Calculated properties

α-Al₂O₃ [R3̄c, no. 167], point defect Niᵢ, spin-1/2 center with charge -1 and roughly C1 symmetry / r²SCAN on HSE06 geometries (remark: this charge is never the stable one) / spin population summed over all Al atoms: 0.29 electrons / spin population summed over all Ni atoms: 0.20 electrons / spin population summed over all O atoms: 0.51 electrons